Computed values

r2SCAN gives an O atom (bonded to 1 In, 1 Ga and 1 Zn; 2.68 Å from the defect) at interstitial H (charge -1; as a hydroxyl; nearest metals Ga at 2.4 Å, Ga at 2.7 Å, In at 2.8 Å, In at 3.0 Å and Ga at 3.1 Å) in a-InGaZnO (In:Ga:Zn = 1:4:1) (remark: not checked against measurements; a learned potential made the glass; metals trap two of the electrons, and in HSE06 such forms are almost never as stable as charge +1; without the cell's charged background, about 0.2 eV higher per unit of positive charge; with the core hole its sign may differ) an initial-state chemical shift of the O 1s binding energy from its mean in the defect-free film of -0.63 eV and an initial-state ΔBE(O 1s) vs. the same atom without the defect of -0.21 eV.
rev-vdW-DF2 gives an adatom of K on free-standing monolayer 1T-SnSe2 (remark: a shallow level, mostly set by the cell's size; depends on the cell's size; such values missed their lab check) a trap level E_t − E_v (+/0) of 0.42 eV, a trap depth E_c − E_t (+/0) of 0.29 eV and a (+1/0) charge transition level relative to the vacuum level of -5.75 eV.
ωB97X-D3(BJ) gives the ligand-exchange pathway from WHF5 + AlH3 to WH2F4 + AlH2F in the gas phase a length of the reacting W–F bond in the first reactant of 1.84 angstrom, a MBO of the reacting W–F bond in reactant 1 of 1.08, a Hirshfeld atomic charge on tungsten in reactant 1 of 0.91 e, a bond distance d(Al–H) (reactant 2, reacting bond) of 1.59 angstrom, an Al-H Mayer BO (reacting bond, reactant 2) of 0.95 and a q(Al) (Hirshfeld, second reactant) of 0.49 e.
PBEsol on HSE06 geometries gives Tc replacing Ti in tetragonal O3SrTi (charge -1, spin 1, about C2h symmetry, nucleus: Ti with 6 O at 1.92 to 1.99 Å, 3.9 Å from the atom with the most spin, mean of 2 alike) (remark: hardly checked against measurements for such a metal; some of the distortion may be the host's own) a ⁴⁷Ti Fermi contact term a_iso of 1.64 MHz and an A_dip(⁴⁷Ti) (A∥ = A_iso + 2A_dip) of -0.27 MHz.
r²SCAN+rVV10 with spin–orbit coupling predicts that P_S in free-standing monolayer 2H-MoS2 under 2% biaxial compressive strain (remark: such values missed their lab check) has a trap level E_t − E_v (0/-) of 0.46 eV, a trap depth E_c − E_t (0/-) of 1.46 eV and a (0/-1) charge transition level relative to the vacuum level of -5.57 eV.
r2SCAN gives t-Hf0.5Zr0.5O2 (space group P42/nmc) with 6.25% La on cation sites, 1.56% compensating V_O and 1.56% uncompensated V_O, each per O site (stress-free, Hf15Zr15La2O62 SQS supercell, one configuration) (remark: not checked against measurements; the tetragonal cell is distorted, and is tetragonal only on average) a middle pseudocubic lattice parameter of 5.123 angstrom and a pseudocubic long-axis length of 5.220 angstrom.
harmonic transition-state theory on RPBE//rev-vdW-DF2 gives the reaction Ti(CH3CH(CH3)O)* + H* → Ti* + CH3CH(CH3)OH* on Si/Ti-terminated C54-TiSi2(131) (axes a < b < c) (remark: the saddle is only one stage's, and another may be higher; DFT didn't follow the whole path) a log10 of the forward rate constant in s⁻¹ at 200 °C, per site at unit coverages of -8.4, a log10 of the forward rate constant in s⁻¹ at 300 °C, per site at unit coverages of -4.6, a log10 of the forward rate constant in s⁻¹ at 400 °C, per site at unit coverages of -1.8 and a log10 of the reverse rate constant in s⁻¹ at 300 °C, per site at unit coverages of 5.9.
LAK on r²SCAN geometries gives an O atom (neighbours Ga at 1.89 Å (which has 4 O), Ga at 1.95 Å (5 O), Ga at 1.98 Å (5 O); 3.2 Å from the defect) at an O vacancy holding one H (charge 0; as H on metal; the missing O was bonded to 2 Ga and 1 Zn; nearest metals Zn at 1.7 Å, Ga at 1.8 Å, Ga at 2.2 Å, Zn at 3.8 Å and Zn at 3.8 Å) in a-Ga-Zn-O (cation ratio Ga:Zn = 2:1) (remark: not checked against measurements; a learned potential made the glass; the structure isn't a minimum in HSE06; it may ionize in a larger cell; this form is never the stable one in HSE06) an A_iso(¹⁷O) of -77.0 MHz, a ¹⁷O hyperfine coupling A_xx (smallest-magnitude principal value) of -66.2 MHz, a principal ¹⁷O hyperfine coupling constant of intermediate magnitude of -66.4 MHz and a largest-magnitude principal value of the ¹⁷O hyperfine tensor of -98.4 MHz.
DD-PBE0 on HSE06 geometries gives Cr replacing Sn in rutile O2Sn (charge +2, spin 1, about C2v symmetry, nucleus: Sn with 6 O at 2.02 to 2.24 Å, 3.58 Å from the atom with the most spin, mean of 2 alike) a spin density integrated over the atom's Voronoi cell of 0.001 electrons.
RPBE//rev-vdW-DF2 gives the dissociation of Ir(CH2CHCH2)3* into Ir(CH2CHCH2)2* and CH2CHCH2* on the Ir(111) surface precovered with CH2CHCH2 at 3.1 nm⁻² (periodic surface cell of 1.61 square nanometres) (remark: the reactant is unbound in this method, so this means little) a reaction barrier measured from the adsorbed reactant of 0.38 eV.
transition-state theory on PBE0-D3(BJ) on r²SCAN+rVV10 geometries gives one N2 molecule in amorphous CaMgSi2O6 (remark: not checked against measurements; a learned potential made the glass; uncertain by an order of magnitude or more; a real film may be far more permeable; in some cells a lower path may be missing) a 5-cell median of log₁₀ permeability at 25 °C in the dilute limit, with permeability in mol·m/(m²·s·Pa) of -50.4, a 5-cell median of log₁₀ permeability at 200 °C in the dilute limit, with permeability in mol·m/(m²·s·Pa) of -37.5, a 5-cell median of log₁₀ permeability at 400 °C in the dilute limit, with permeability in mol·m/(m²·s·Pa) of -30.8 and a 5-cell median of log₁₀ permeability at 900 °C in the dilute limit, with permeability in mol·m/(m²·s·Pa) of -24.0.
r²SCAN on HSE06 geometries gives Hf replacing Al next to an interstitial H atom in theta-Al2O3 (charge -1, spin 1/2, on the Al site with 6 O at a mean 1.93 Å, about Cs symmetry, nucleus: O with 2 Al at 1.75 Å and 1 Hf at 2.16 Å, 2.16 Å from the atom with the most spin) a ¹⁷O quadrupole coupling constant of 3.40 MHz and a spin density integrated over the atom's Voronoi cell of 0.027 electrons.